At the DFT (PBE) level, FeNiB$_2$ (space group #38) (biaxial ε$_∥$ = +2.4%, (001) plane) shows a unit-cell edge length a of 3.067 Å, a b-axis lattice constant of 2.984 Å, a c of 7.227 Å, a calculated density of 6.838 g/cm^3, a ⟨d$_{NN}$⟩ of 1.956 Å and a shortest bond length from Fe to its first coordination sphere of 2.086 Å. At the DFT (r2SCAN) level, Sn4SiGe5 (space group Imm2) (+3% uniaxial strain along [010]) shows a unit-cell edge length a of 4.233 Å, a b-axis lattice constant of 4.378 Å, a c of 29.88 Å, a calculated density of 5.194 g/cm^3, a ⟨d$_{NN}$⟩ of 2.581 Å and a shortest bond length from Sn to its first coordination sphere of 2.603 Å. At the DFT (PBE) level, Ni$_2$GaBi (space group #31) (biaxial ε$_∥$ = -0.8%, (001) plane) shows a unit-cell edge length a of 4.015 Å, a b-axis lattice constant of 6.178 Å, a c of 5.238 Å, a calculated density of 10.12 g/cm^3, a ⟨d$_{NN}$⟩ of 2.536 Å and a shortest bond length from Ni to its first coordination sphere of 2.457 Å. At the DFT (PBEsol) level, Hf2CN (space group R-3m) (-1% biaxial strain in the (0001) plane) shows a unit-cell edge length a of 3.186 Å, a c of 15.87 Å, a calculated density of 13.68 g/cm^3, a ⟨d$_{NN}$⟩ of 2.260 Å, a shortest bond length from N to its first coordination sphere of 2.276 Å and a first-shell N bond distance (max.) of 2.276 Å. According to PBE+U, RbGd$_2$Au$_3$Te$_5$ (space group #63) has a unit-cell edge length a of 4.555 Å, a b-axis lattice constant of 17.53 Å and a c of 18.82 Å. At the DFT (PBE) level, ErCoPb (space group #186) shows a unit-cell edge length a of 9.094 Å and a c of 6.949 Å. According to r²SCAN+D3(BJ), GeS$_2$ (space group #72) (biaxial ε$_∥$ = -2.4%, (001) plane) has a unit-cell edge length a of 5.796 Å, a b-axis lattice constant of 8.702 Å, a c of 5.860 Å, a calculated density of 3.073 g/cm^3, a ⟨d$_{NN}$⟩ of 2.226 Å and a shortest bond length from Ge to its first coordination sphere of 2.226 Å. Measurements on unstrained GeS2 (orthorhombic, Fdd2) find a density of 2.94 g/cm³ (287 K). At the r²SCAN+rVV10 level, Ge4Se3Te (space group Pm) (-1.2% biaxial strain in the (001) plane) shows a unit-cell edge length a of 4.528 Å, a b-axis lattice constant of 3.845 Å, a c of 11.28 Å, a calculated density of 5.541 g/cm^3, a ⟨d$_{NN}$⟩ of 2.568 Å and a shortest bond length from Te to its first coordination sphere of 2.708 Å.